First-principles data

TiMo2N2 (R-3m)
functional: vdW-DF-cx
density: 8.12 g/cm³
energy above competing phases: 91 meV/atom
states at Fermi level: 0.47 per eV per atom

ordered Ge0.5Si0.5As (P63mc, no. 186)
functional: r²SCAN+rVV10
density: 4.46 g/cm³
cohesive energy: 3.80 eV/atom

Ta-Ru-Cd-Sn compound Ta2Ru4CdSn (P4/mmm, no. 123)
functional: r²SCAN+rVV10
formation energy: -0.36 eV per atom

ClF3 (chlorine trifluoride) (Pnma, no. 62)
functional: the Bethe-Salpeter equation for an X-ray absorption spectrum (on r²SCAN's bands)
cross-section at the first peak of the Cl K edge by the Bethe-Salpeter equation: 0.62 Mb

calcium scandium tantalum oxide Ca2ScTaO6 (P-1, no. 2), (011) surface plane
functional: r2SCAN
surface energy: 1.43 J/m²

cesium yttrium iron arsenide CsYFe4As4 (P4/mmm, no. 123)
functional: r2SCAN
density: 6.02 g/cm³
energy above competing phases: 89 meV/atom
cohesive energy: 3.99 eV/atom
states at Fermi level: 0.26 per eV per atom

CdS (cadmium monosulfide) (P63/mmc, no. 194), (10-13) surface plane
functional: r²SCAN+D4
surface energy: 0.45 J/m²

gamma′-divanadium pentoxide, temperature: 300
functional: Boltzmann equation in the hybrid HSE06
remark: relaxed again to an a axis 10% longer than its try's
mean lattice thermal conductivity at 300 K by the Boltzmann equation in HSE06: 1.49 W/(m K)
lattice thermal conductivity in HSE06 at 300 K in the worst direction: 0.91 W/(m K)
ratio of the lattice thermal conductivity in HSE06 at 300 K in the best direction to that in the worst: 2.7
mean width of the phonons, as a share of their frequency, in HSE06 at 300 K: 7.1 %
share of the lattice thermal conductivity that is tunnelling between modes at 300 K by the Boltzmann equation in HSE06: 41.90 %
expt.: V2O5 (Pmmn): thermal conductivity 4.4 W/(m K) (298 K)

SnGeSe2 (Cm)
functional: r2SCAN
bulk modulus: 32 GPa

Li4RhN2 (P63/mmc)
functional: r2SCAN
formation energy: -0.30 eV per atom

CuAsTe2 (Cc, no. 9)
functional: r²SCAN+rVV10
theoretical least direct gap: 0.90 eV

terbium iron chromium oxide Tb4FeCr3O12 (P2/m, no. 10)
functional: r²SCAN+rVV10
remark: without scattering by spins
lattice thermal conductivity along a at 300 K by the Boltzmann equation in r2SCAN: 10.82 W/(m K)
lattice thermal conductivity along b at 300 K by the Boltzmann equation in r2SCAN: 15.06 W/(m K)
lattice thermal conductivity along c at 300 K by the Boltzmann equation in r2SCAN: 9.11 W/(m K)
mean lattice thermal conductivity with one isotope of each element at 300 K by the Boltzmann equation in r2SCAN: 11.70 W/(m K)
lattice thermal conductivity in its best direction at 300 K by the Boltzmann equation in r2SCAN: 15.06 W/(m K)